DFT results

According to DFT-r2SCAN, Mn2HfGe2 (No. 139) has a R at λ = 450 nm of 45 %, a R at λ = 550 nm of 49 %, a R at λ = 633 nm of 50 % and a R at λ = 650 nm of 50 %.
According to DFT-r2SCAN, ordered CsCd0.5Zn1.5F6 (No. 166) has an electric field gradient Vzz at Cs of -0.46 ×10²¹ V/m², a quadrupole asymmetry parameter for cesium of 0.00, a Cs quadrupolar coupling magnitude of 0.038 MHz, a maximum cesium nuclear quadrupole resonance (NQR) frequency of 0.008 MHz, an electric field gradient Vzz at Cd of 3.34 ×10²¹ V/m² and a quadrupole asymmetry parameter for cadmium of 0.00.
According to r²SCAN+rVV10, Rb3Ho2SbTe6 (C2/m) has an electron DOS effective mass of 2.5 m₀, an effective density of states at the conduction band edge at 300 K of 9.7e+19 cm⁻³, a gap to the next-higher conduction band of 0.07 eV, a mh* of 1.2 m₀, a hole DOS mass mdh of 5.1 m₀ and an effective density of states for holes at T = 300 K of 2.9e+20 cm⁻³.
According to DFT-HSE06, ScMoO4Br (C2/m) has a calculated E_gap of 3.5 eV.
At the r²SCAN+rVV10 level, TcAgH2Cl8 (No. 2) shows an electron effective mass at 2° from the c axis of 0.81 m₀, an effective mass mn* for electrons 11° away from [110] of 10 m₀ and an effective mass mn* for electrons 7° away from [1−10] of 38 m₀.
According to r²SCAN+U+rVV10, FeCs4SbCl12 (No. 123) has an average QTAIM charge of Cs of 0.87 e, an average QTAIM charge of Fe of 1.69 e, an average QTAIM charge of Sb of 2.33 e and an average QTAIM charge of Cl of -0.63 e.
According to r²SCAN+U, MnNiP2O7 (No. 5) has an average QTAIM charge of Ni of 1.45 e, an average QTAIM charge of Mn of 1.61 e, an average QTAIM charge of P of 3.89 e and an average QTAIM charge of O of -1.55 e.
According to DFT-r2SCAN, NiYB4 (No. 55) has an average volume per atom of 10 Å^3/atom.
According to r²SCAN+rVV10, Rb3Y2PuSe6 (C2/m) has an electric field gradient Vzz at Y of 1.41 ×10²¹ V/m² and a quadrupole asymmetry parameter for yttrium of 0.02.
According to DFT-r2SCAN, SnZrSc3 (No. 11) has an electronic density of states N(EF) with SO coupling of 0.68 per eV per atom.
At the DFT-r2SCAN level, Tl2Pd3P4O14 (No. 74) shows an average QTAIM charge of Tl of 0.87 e, an average QTAIM charge of Pd of 0.99 e, an average QTAIM charge of P of 3.86 e and an average QTAIM charge of O of -1.44 e.
According to DFT-r2SCAN, ordered K1.5Li0.5HfS3 (No. 12) has a Hf quadrupolar coupling magnitude of 118 MHz and a maximum hafnium nuclear quadrupole resonance (NQR) frequency of 25.2 MHz.
At the DFT-r2SCAN level, Au6CuCa3Ge4 (No. 44) shows a rigidity modulus of 25.7 GPa, an elastic modulus of 70.1 GPa, a Poisson's ratio ν of 0.37, a crystallographic density Dx of 10.1 g/cm^3, a bulk modulus under hydrostatic loading of 85.3 GPa and a universal anisotropy index A^U of 0.73.
At the DFT-r2SCAN level, Co6FeTi (No. 123) shows a Co–Co nearest-neighbor distance of 2.47 Å, a Fe–Co nearest-neighbor distance of 2.50 Å and a Ti–Co nearest-neighbor distance of 2.53 Å.
At the DFT-r2SCAN level, Cu3BaAs2 (No. 12) shows a small-sphere absorption in water over the 400–700 nm range of 13 μm²/μm³ and a small-sphere absorption in water over the 700–1350 nm range of 9.2 μm²/μm³.
According to DFT-r2SCAN, ZrTiFe2Ir2Al2 (P-4m2) has a rigidity modulus of 130 GPa, an elastic modulus of 325 GPa, a Poisson's ratio ν of 0.25, a crystallographic density Dx of 10.2 g/cm^3, a bulk modulus under hydrostatic loading of 217 GPa and a universal anisotropy index A^U of 0.01.
According to DFT-r2SCAN, YMg3Cu3 (P63/m) has an average volume per atom of 18 Å^3/atom.
At the r²SCAN+rVV10 level, HgC4N3H5Cl2 (No. 11) shows a splitting of the top two valence bands of 0.00 eV.
According to DFT-r2SCAN, AlMnLiH6 (No. 14) has an average Bader volume per Li atom of 3.8 Å3, an average Bader volume per Mn atom of 11.4 Å3, an average Bader volume per Al atom of 4.5 Å3 and an average Bader volume per H atom of 8.6 Å3.
According to r²SCAN+rVV10, PuAgRbCl5 (No. 15) has a calculated min. direct gap of 1.05 eV and a calculated band gap with SOC of 0.91 eV.
According to r²SCAN+U, Mn3MgO7 (No. 148) has an electron effective mass of 1.80 m₀.
At the r²SCAN+U level, Ta4FeNiO12 (No. 65) shows a 2p orbital population per O atom (occupied states) of 5.0 and a centroid of the occupied O 2p PDOS (E_VBM = 0) of -4.11 eV.
According to DFT-r2SCAN, GaIn4Ag3La2 (No. 115) has a R at λ = 450 nm of 53 %, a R at λ = 550 nm of 54 %, a R at λ = 633 nm of 55 % and a R at λ = 650 nm of 56 %.
At the DFT-r2SCAN level, SnAg2BaS4 (No. 23) shows a 4d orbital population per Ag atom (occupied states) of 9.8, a centroid of the occupied Ag 4d PDOS (E_VBM = 0) of -4.06 eV, a 5p orbital population per Ba atom (occupied states) of 6.0, a centroid of the occupied Ba 5p PDOS (E_VBM = 0) of -13.51 eV, a 5s orbital population per Sn atom (occupied states) of 1.2 and a centroid of the occupied Sn 5s PDOS (E_VBM = 0) of -9.52 eV.